DFT results

In2Se5 in I4/m / MS2 / calculated minimum direct band gap 1.743 eV
Y2BaSe3 in P-3m1 / r2SCAN / atomic volume 27.2 Å³/atom